DFT results

A Rh_{Si} center in beta-Si3N4 was studied in r²SCAN with HSE06 band edges (remark: less sure for a partly filled d or f shell; the host's gap may be too narrow), where its transition level above valence band (+1/0) equals 1.40 eV, its transition level below conduction band (+1/0) equals 4.37 eV, its transition level above valence band (0/-1) equals 2.42 eV, its transition level below conduction band (0/-1) equals 3.34 eV, its transition level above valence band (-1/-2) equals 3.56 eV and its transition level below conduction band (-1/-2) equals 2.21 eV. Within rev-vdW-DF2, zinc atom replacing molybdenum in a free-standing 2H-MoTe2 monolayer (remark: such values missed their lab check) is found to have a transition level above valence band (+1/0) of 0.04 eV, a transition level below conduction band (+1/0) of 1.07 eV, a transition level relative to the vacuum level (+1/0) of -5.04 eV, a transition level above valence band (0/-1) of 0.59 eV, a transition level below conduction band (0/-1) of 0.51 eV and a transition level relative to the vacuum level (0/-1) of -4.49 eV. Within HSE06 hybrid DFT, Y on Hf's site in HfZrO4 in P21 (an ordered alloy) (remark: the host's gap may be too narrow; not checked against measurements) is found to have a transition level above valence band (+1/-1) of 0.82 eV and a transition level below conduction band (+1/-1) of 4.93 eV. Within DD-r²SCAN, Sb on Ga's site in wurtzite GaN in P63mc (net spin 1 μB at charge +1 and 0 μB at charge 0) is found to have a transition level above valence band (+1/0) of 2.99 eV and a transition level below conduction band (+1/0) of 0.70 eV. Within HSE06 hybrid DFT, a Bi_{Hf} center in polar orthorhombic HfO2 in Pca2_1 (remark: spin-orbit coupling matters here, and is left out; the host's gap may be too narrow; this method missed its lab check) is found to have a transition level above valence band (+1/-1) of 2.04 eV and a transition level below conduction band (+1/-1) of 4.03 eV. Within HSE06 + a hydrogenic model with r²SCAN's band mass, a Na_{i} center in zinc-blende CdS (remark: a lower state may be missing; this method missed its lab check) is found to have a transition level above valence band (+1/0) of 2.08 eV and a transition level below conduction band (+1/0) of 0.03 eV. Experiment gives CdS (P63mc) a defect level below the conduction band of 31.5 meV (for Na, interstitial donor). Within HSE06 hybrid DFT, Sn on S's site in 2H-MoS2 in P63/mmc is found to have a transition level above valence band (0/-1) of 0.63 eV, a transition level below conduction band (0/-1) of 0.82 eV, a transition level above valence band (-1/-2) of 1.03 eV and a transition level below conduction band (-1/-2) of 0.42 eV. Within r²SCAN with HSE06 band edges, a Cl_{i} center in rutile MgF2 in P4_2/mnm (remark: a lower state may be missing; the guest may have taken a host atom's site; a charge may not be stable; an unsure finite-size correction; the carriers may be the host's own; the host's gap may be too narrow) is found to have a transition level above valence band (+3/+2) of 0.27 eV and a transition level below conduction band (+3/+2) of 9.20 eV.